monoclinic Ge$_{2}$Te$_{3}$ (001) (No. 12) / r2SCAN+rVV10 / surface energy per unit area 0.12 J m⁻²
tetragonal Y$_{3}$Ge$_{2}$ (110) (No. 127) / r2SCAN meta-GGA / surface energy per unit area 1.32 J m⁻²
orthorhombic SrCaTi$_{2}$O$_{6}$ (101) (No. 63) / r2SCAN meta-GGA / surface energy per unit area 1.09 J m⁻²
BaZnPF (P4/nmm), (100) surface / r2SCAN meta-GGA / surface energy per unit area 0.68 J m⁻²
hexagonal V$_{3}$GaC$_{2}$ (20-21) (No. 194) / r2SCAN meta-GGA / surface energy per unit area 2.17 J m⁻²
orthorhombic KSbTeO$_{6}$ (211) (No. 74) / r2SCAN meta-GGA (remark: may be polar) / surface energy per unit area 1.24 J m⁻²
V2FeB2 (P4/mbm), (221) surface / r2SCAN meta-GGA / surface energy per unit area 3.70 J m⁻²
chalcopyrite lithium indium ditelluride (101) / r2SCAN+rVV10 / surface energy per unit area 0.45 J m⁻²